Simulation summary

antifluorite Li2Te (space group Fm-3m), partner: Li(001) by DFT (PBEsol) → PBEsol work of adhesion W_ad of the interface with Li(001) 0.38 J/m²